PBEsol run on Cd2Mg2SSe3 (P3m1) (remark: without LO-TO splitting) finished: top zone-centre optical mode = 351 cm⁻¹
PET-MAD-S 1.6 (machine-learned potential) run on Cd2Si2PSbAs2 (C2), ε = +2% along [010], all other strain components zero (remark: without LO-TO splitting) finished: top zone-centre optical mode = 429 cm⁻¹
PET-MAD-S 1.6+D3(BJ) (machine-learned potential) run on Cs2K3NaH4Cl2 (C2) (remark: without LO-TO splitting) finished: top zone-centre optical mode = 928 cm⁻¹
PET-MAD-S 1.6 (machine-learned potential) run on MgPb3S3Se (R3m) (remark: without LO-TO splitting) finished: top zone-centre optical mode = 288 cm⁻¹
PBEsol run on Pt8Ag (I4/mmm), on the lattice of Pt8Cu (remark: without LO-TO splitting) finished: top zone-centre optical mode = 210 cm⁻¹
HSE06 run on KRbBi2S4 (C2) (remark: without LO-TO splitting) finished: top zone-centre optical mode = 307 cm⁻¹
r2SCAN run on InGa2AlP4 (P3m1) (remark: without LO-TO splitting) finished: top zone-centre optical mode = 449 cm⁻¹
PET-OMAD-S+D3(BJ) (machine-learned potential) run on Ga2CS (P-4m2) (remark: without LO-TO splitting) finished: top zone-centre optical mode = 662 cm⁻¹
r2SCAN run on Na4Se3S (P3m1) (remark: without LO-TO splitting) finished: top zone-centre optical mode = 349 cm⁻¹
PET-OMAD-S (machine-learned potential) run on Ca3BiBrCl2 (P4/mmm) (remark: without LO-TO splitting) finished: top zone-centre optical mode = 258 cm⁻¹
r2SCAN+D3(BJ) run on BiYO3 (R-3) (remark: without LO-TO splitting) finished: top zone-centre optical mode = 571 cm⁻¹
r2SCAN run on LiAlTe2O8 (C2/m), at the lattice parameters of LiAlSe2O8 (remark: without LO-TO splitting) finished: top zone-centre optical mode = 888 cm⁻¹